revPBE0 predicts that SnGeHfO6 [P312] has a C33 of 277.2 GPa, a C44 of 121.3 GPa, a Poisson's ratio (Voigt–Reuss–Hill average) of 0.280, a polycrystalline longitudinal elastic wave velocity v_l of 6.823 km s⁻¹, a polycrystalline shear wave velocity of 3.771 km s⁻¹ and a Debye temperature (elastic) of 558.4 K.